## amorphous Ga2O3, Ga atom (bonded to 4 O; to 5 O without the defect; 2.45 Å from the defect) at an O vacancy holding one H (charge -1; as H on metal; the missing O was bonded to 3 Ga; nearest metals Ga at 1.6 Å, Ga at 1.9 Å, Ga at 2.4 Å, Ga at 3.2 Å and Ga at 3.5 Å)
LAK on r²SCAN geometries results
remark: such values missed their lab check; a learned potential made the glass; metals trap two of the electrons, and in HSE06 such forms are almost never as stable as charge +1
⁷¹Ga quadrupolar coupling constant C_Q: 27.7 MHz

## Hf(NEt2)4 adsorbed on amorphous SiO2 with 4.1 Si-CH3 per nm², coverage 0.34 × 10¹⁴ cm⁻², molecular state
r²SCAN+rVV10 results
remark: not checked against measurements; one small patch, and a learned potential made the glass
adsorption energy, negative when adsorption is favourable: -0.82 eV

## m-HfO$_{2}$, Hf$_{i}$ defect, charge +4, atom: Hf with 7 O at 1.97 to 2.43 Å and 1 Hf at 2.67 Å, part of the defect
HSE06 ΔSCF on r²SCAN geometries results
remark: such values missed their lab check, which had only other elements; the frozen core may make Hf's shifts 10 to 20% too large
Hf 4f core-level shift relative to the perfect crystal: 0.70 eV

## SiH(CH$_{3}$)$_{3}$ adsorbed on Ir(111) with a precoverage of 7.8 CH$_{3}$ nm⁻², 1.03 nm² of surface per periodic cell
rev-vdW-DF2 results
C–Si bond distance in the adsorbate: 1.88 Å
Si–H bond distance in the adsorbate: 1.50 Å

## bare tungsten(110), reaction HfCl4 → HfCl3* + Cl* at a full inhibitor layer of ethanol (bound by EtOH → C2H5O* + ½ H2; 6.7 per nm²), less one molecule per cell,, supercell area 1.48 nm², p$_{gas}$ = 10 Pa
transition-state theory on r²SCAN+rVV10 results
remark: not checked against measurements; from a constrained structure, not a true saddle; the inhibitors move aside, over an unknown barrier; the reference layer relaxed to a lower form; the top may be a constrained point on the way into the layer; with estimated vibrations
Arrhenius activation energy for reaction from the adsorbed state (250 °C): 0.43 eV
log₁₀ of the Arrhenius prefactor for the surface reaction starting from the adsorbed state, in s⁻¹, at 250 °C: 12.1
log10 of the rate constant from the adsorbed state in s⁻¹ at 250 °C: 8.0
base-10 logarithm of the reverse rate coefficient in s⁻¹ at 250 °C: -5.0
log10 of the reaction probability at 250 °C: -5.8

## pair of neutral Ge and Os atoms in vacuum, ΔE = E$_{pair}$ − ΣE_atom, lowest electronic state identified
scalar-relativistic LDA results
remark: not checked against measurements; lacks spin-orbit coupling, which matters here
interatomic potential energy U(r) at r = 1.6 Å: 5.731 eV
interatomic potential energy U(r) at r = 1.8 Å: -2.184 eV
interatomic potential energy U(r) at r = 2 Å: -5.068 eV

## anatase TiO$_{2}$, Mg$_{Ti}$-V$_{O}$ complex, charge-state-specific ground-state geometry
DFT-HSE06 results
remark: not checked against measurements
relaxation volume in charge state 0: 5.0 Å3
dE_f/dε for biaxial strain in the (001) plane, tension positive, q = 0: -60 meV/%
strain derivative of the defect formation energy for uniaxial stress along [100] (tensile strain positive), charge state 0, minimum over defect orientations: -64 meV/%
highest slope of formation energy vs. tensile strain among defect orientations, uniaxial stress along [100], charge 0: 17 meV/%

## amorphous phase of In-Ga-Zn-O with 1:1:2 cation stoichiometry, Ga atom (bonded to 4 O; 2.60 Å from the defect) at interstitial H (charge -1; as H on metal; nearest metals Zn at 1.7 Å, In at 2.1 Å, Zn at 2.3 Å, Ga at 2.6 Å and In at 3.2 Å)
DFT-r2SCAN results
remark: such values missed their lab check; a learned potential made the glass; usually not the lowest form at this charge
⁷¹Ga quadrupolar coupling constant C_Q: -12.6 MHz
EFG tensor asymmetry: 0.44